CoSrCs₂F₆ (Fm3̄m, #225); r2SCAN+U shifted to the HSE06 gap; refractive index in the long-wavelength limit 1.54; electronic dielectric constant 2.37; index of refraction n for 589 nm light 1.55; Abbe number V_d 83; lowest photon energy with direct absorption coefficient α_dir ≥ 1 μm⁻¹ 7.69 eV; theoretical onset energy in excess of the band gap E_g 2.57 eV